DFT results

With harmonic transition-state theory on optB88-vdW//rev-vdW-DF2, we obtain for the reaction Mo((CH3)3CN)2(N(CH3)2)2* → Mo((CH3)3CN)2(N(CH3)2)* + N(CH3)2* on Mo(110) precovered with 9.1 O per nm² (supercell area of 1.75 nm²) (remark: the same calculation in rev-vdW-DF2 missed its lab check on clean surfaces' barriers; the saddle has no imaginary mode on a rigid slab; may be too fast, as any rise to the separated fragments isn't counted) a log10 of the reaction probability per collision from the gas (300 °C, if the layer doesn't block it) of 0.0.
Calculations on the reaction Ru(C2H5)Cp(CO)2* → RuCp(CO)2* + C2H5* on Ru(0001) precovered with 10.1 O per nm² (supercell area of 1.59 nm²) with harmonic transition-state theory on rev-vdW-DF2 (remark: this method missed its lab check on clean surfaces' barriers; any barrier to entering the layer is left out; may be too fast, as any rise to the separated fragments isn't counted) yield a log10 of the reaction probability per collision from the gas (300 °C, if the layer doesn't block it) of -3.6.
Calculations on the cleavage of adsorbed SiCl2I2 into adsorbed SiClI2 and one Cl adatom on the Si-terminated (021) face of TiSi2 in the C49 structure (lattice constants ordered a < c < b) with harmonic transition-state theory on RPBE//rev-vdW-DF2 (remark: a lower path, on which other bonds change too, may exist) yield a log10 of the reaction probability per collision from the gas (300 °C) of -14.1.
Calculations on the reaction Al(CH3CH(CH2)CH3)3* → Al(CH3CH(CH2)CH3)2* + CH3CH(CH2)CH3* on Al/Ni-terminated NiAl(110) precovered with 3.0 (Cp) per nm² (supercell area of 1.64 nm²) with harmonic transition-state theory on RPBE//rev-vdW-DF2 (remark: the barrier may be too high, as the path starts above the reactants' lowest state; the saddle has no imaginary mode on a rigid slab; may be too fast, as any rise to the separated fragments isn't counted) yield a log10 of the reaction probability per collision from the gas (300 °C, if the layer doesn't block it) of -39.7.
Calculations on the surface reaction MoOCl4(ad) → MoOCl3(ad) + Cl(ad) on the Si termination of tetragonal MoSi2(112) in the presence of preadsorbed Si (16.9 atoms per nm²) (supercell area of 1.24 nm²) with harmonic transition-state theory on rev-vdW-DF2 (remark: this method missed its lab check on clean surfaces' barriers; the layer has a lower arrangement that the search missed; the saddle has no imaginary mode on a rigid slab; the surface itself rearranges; counts from the reactant's rearranged layer; the saddle is mainly another motion than the bond's breaking; may be too fast, as any rise to the separated fragments isn't counted) yield a log10 of the reaction probability per collision from the gas (300 °C) of 0.0.
With harmonic transition-state theory on rev-vdW-DF2, we obtain for the reaction CO* → C* + O* on Al-terminated θ-CuAl2(001) precovered with 10.9 O per nm² (1.46 nm² cell) (remark: this method missed its lab check on clean surfaces' barriers; the layer has a lower arrangement that the search missed; the saddle has no imaginary mode on a rigid slab; the surface itself rearranges; the layer rearranges into a higher form than its reference, and a lower one may exist; may include a further rebuilding of the surface; any barrier to entering the layer is left out; the saddle is mainly another motion than the bond's breaking) a log10 of the reaction probability per collision from the gas (300 °C, if the layer doesn't block it) of 0.0.
With harmonic transition-state theory on RPBE//rev-vdW-DF2, we obtain for the reaction SiH3N(CH3)2* → SiH2N(CH3)2* + H* on Co/Si-terminated CoSi(100) precovered with 1.3 iPr-amd per nm² (1.56 nm² cell, iPr-amd: N,N'-diisopropylacetamidinate) (remark: may be too fast, as any rise to the separated fragments isn't counted) a log10 of the reaction probability per collision from the gas (300 °C, if the layer doesn't block it) of -12.2.
Calculations on the reaction RuO4* → RuO3* + O* on Al-terminated RuAl(100) precovered with 6.5 CH3 per nm² (supercell area of 1.07 nm²) with harmonic transition-state theory on rev-vdW-DF2 (remark: this method missed its lab check on clean surfaces' barriers; the barrier may be too high, as the path starts above the reactants' lowest state; the saddle has no imaginary mode on a rigid slab; the layer rearranges into a higher form than its reference, and a lower one may exist; may be too fast, as any rise to the separated fragments isn't counted) yield a log10 of the reaction probability per collision from the gas (300 °C, if the layer doesn't block it) of 0.0.
With harmonic transition-state theory on r2SCAN+rVV10//rev-vdW-DF2, we obtain for the reaction Si3H8* → SiH3SiHSiH3* + H* on Ru/Si-terminated CsCl-type RuSi(110) precovered with 1.2 dmbd per nm² (1.7 nm² cell, dmbd: 2,3-dimethylbutadiene) (remark: the same calculation in rev-vdW-DF2 missed its lab check on clean surfaces' barriers; the surface itself rearranges) a log10 of the reaction probability per collision from the gas (300 °C, if the layer doesn't block it) of 0.0.
With harmonic transition-state theory on r2SCAN+rVV10//rev-vdW-DF2, we obtain for the reaction Rh(cod)(Cp)* → Rh(cod)* + (Cp)* on Rh(111) precovered with 10.2 H per nm² (1.57 nm² cell, cod: 1,5-cyclooctadiene) (remark: the same calculation in rev-vdW-DF2 missed its lab check on clean surfaces' barriers; any barrier to entering the layer is left out; the saddle is mainly another motion than the bond's breaking; the slab's lower magnetic state isn't used; may be too fast, as any rise to the separated fragments isn't counted) a log10 of the reaction probability per collision from the gas (300 °C, if the layer doesn't block it) of 0.0.
Calculations on splitting of HCOOH* into HCO* and OH* on the (111) face of iridium with preadsorbed fluorine at 11.6 × 10¹⁴ cm⁻² (supercell area of 1.03 nm²) with harmonic transition-state theory on r2SCAN+rVV10//rev-vdW-DF2 (remark: the same calculation in rev-vdW-DF2 missed its lab check on clean surfaces' barriers; any barrier to entering the layer is left out) yield a log10 of the reaction probability per collision from the gas (300 °C, if the layer doesn't block it) of 0.0.
Calculations on the reaction NiCp2* → Ni(cyclo[CCHCHCHCH])(Cp)* + H* on Ni/Si-terminated NiSi(111) precovered with 2.6 H per nm² (supercell area of 1.54 nm²) with harmonic transition-state theory on rev-vdW-DF2 (remark: this method missed its lab check on clean surfaces' barriers; any barrier to entering the layer is left out; may be too fast, as any rise to the separated fragments isn't counted) yield a log10 of the reaction probability per collision from the gas (300 °C, if the layer doesn't block it) of -0.2.
With harmonic transition-state theory on rev-vdW-DF2, we obtain for the reaction Al(CH3)3* → Al(CH3)2* + CH3* on Al/Sc-terminated Al3Sc(111) precovered with 10.3 Sc per nm² (1.16 nm² cell) (remark: this method missed its lab check on clean surfaces' barriers; the barrier may be too high, as the path starts above the reactants' lowest state; may be too fast, as any rise to the separated fragments isn't counted) a log10 of the reaction probability per collision from the gas (300 °C) of 0.0.